Mg3SeTe2 [I-4m2, No. 119]
functional: DFT (PBEsol)
lowest optical-branch frequency at the BZ center (negative for an imaginary mode): 45.64 cm-1
direction-averaged optical dielectric constant: 5.385
polarization-averaged long-wavelength refractive index: 2.321
double refraction (ne − no): 0.008

RuZrNbN2 [R3m, No. 160]
functional: PET-OMat-S (machine-learned potential)
lowest optical-branch frequency at the BZ center (negative for an imaginary mode): 86.71 cm-1

SrIn2SnO6 [R-3], +0.5% biaxial strain in the (0001) plane
functional: SevenNet-l3i5 (machine-learned potential)
V/N: 16 Å³ per atom

Hf4C3O [R-3m, No. 166]
functional: DFT (PBEsol)
V/N: 12 Å³ per atom